Simulation summary

At the BEEF-vdW level, InAl3As3Bi (P3m1) shows a lowest optical phonon frequency at Γ (imaginary shown as negative) of 34.11 1/cm.